Simulation summary

MoWS3Te (Pm, No. 6), neutral molybdenum-on-tungsten antisite (MoW) (next to 5 S and 1 Te), cell size N_atoms = 24 | HSE06+D3(BJ) | calculated widest gap near the Fermi level 1.089 eV | calculated gap between filled and empty levels 1.089 eV
NiNbB2 (Pnma, No. 62), (001)-oriented surface, 12.2 Å thick | PBEsol | density of states within about 0.2 eV of the Fermi level 0.531 states/eV per atom
Mn7YO12 (Im-3, No. 204), platinum incorporated on the manganese sublattice (PtMn) (4-fold site), 1 out of 14 | r2SCAN (remark: not the ground state) | density of states within about 0.4 eV of the Fermi level 0.160 states/eV per atom | spin polarisation near the Fermi level 98.92 % | net spin moment of the cell 51 μB | largest spin moment on one atom 3.933 μB
NbW3Rh4Ni8 (I4/mmm) | HSE06 | volume 12.5 Å³/atom
Cd3Mg2S5 (I-4m2, No. 119), (100)-oriented surface, 8.2 Å thick | SOGGA | electron affinity 3.93 eV
AlZn2Ag4 (Cmmm, No. 65), neutral native silver interstitial (Ag_i), 28 atoms per supercell, pure elements as reference | rMS-RPBEl (remark: doubtful: it includes the strain energy of another functional's geometry) | formation energy -0.39 eV
Ir12Fe2CrTa (Pmm2, No. 25) | PET-OMat-S (machine-learned potential) (remark: not the ground state) | shear modulus (Hill average) 170.1 GPa | Young's modulus (Hill average) 419.7 GPa | highest zone-centre vibration of the computed cell 223.5 cm⁻¹ | energy of mixing from CrFeIr6 and TaFeIr6 in the Pmma structure 4.984 meV/atom | Poisson's ratio (Hill average) 0.233 | longitudinal speed of sound in a polycrystal 5.040 km/s
Sn3GaZn4Sr2 (P-4m2, No. 115), neutral zinc-site vacancy (VZn) (site 3 of 3), 30 atoms per supercell, pure elements as reference | r2SCAN (remark: doubtful: it includes the strain energy of another functional's geometry) | formation energy 0.61 eV
WNiLaNaO6 (P21/m, No. 11), neutral oxygen-site vacancy (VO) (site 4 of 4), cell size N_atoms = 40 | PBEsol0 (remark: doubtful) | calculated widest gap near the Fermi level 1.596 eV
Rh6VZr (P4/mmm, No. 123), neutral zirconium-site vacancy (v_Zr), cell size N_atoms = 32 | mBEEF | density of states within about 0.4 eV of the Fermi level 0.832 states/eV per atom
GeSi2 (P21/m, No. 11) | HSE06 | lattice constant a 5.505 Å | lattice constant b 3.901 Å | lattice constant c 11.71 Å | density 3.403 g/cm³ | mean distance to the nearest neighbour 2.371 Å | β of the conventional cell 90.00 °
Sn2CdZnO6 (R3, No. 146) | MACE-MPA-0 (machine-learned potential) | formation energy -1.61 eV/atom